DFT results

With GGA-PBEsol, we obtain for La3PAs2 (Immm) a Debye characteristic temperature from elastic data of 296.9 K. Calculations on a neutral Fe interstitial in Gd3FeAlS7 (P63) (24-atom cell) with GGA-PBEsol yield a total magnetization of the cell of 44 Bohr magnetons and a maximum local spin moment of 6.885 Bohr magnetons. Calculations on B5P2AsSb2 (Imm2) with HSE yield a calculated widest DOS gap near the Fermi level E_F of 1.127 eV and a calculated energy gap between occupied and unoccupied states of 1.127 eV. With MACE-MPA-0 (machine-learned potential), we obtain for Hf6CN5 (C2/m) a Hill-averaged shear modulus G_H of 150.9 GPa, a Hill Young's modulus E_H of 383.4 GPa, a ν_H of 0.271, a longitudinal wave speed c_L in a polycrystal of 5.940 km/s, a v_t (polycrystal) of 3.332 km/s and a Debye characteristic temperature from elastic data of 485.8 K. With HISS, we obtain for a (100)-oriented surface of SrAg3Ga (I4mm) (9.4 Å thick) an E_vac − E_F of 3.61 eV. With GGA-PBEsol, we obtain for Zr3V2C5 (C2/m) a DOS within ~0.4 eV of E_F of 0.397 states/eV per atom. Calculations on Hf4Zr4C4N (C2/m) with r2SCAN+SOC (remark: doubtful: it includes the strain energy of another functional's geometry) yield a ΔH_mix relative to Hf8C4N (R-3m) and Zr8C4N (R-3m) of -0.792 meV/atom. With GGA-PBEsol, we obtain for a (110)-oriented surface of TiNbV (P4/nmm) (4.5 Å thick) an E_vac − E_F of 4.47 eV.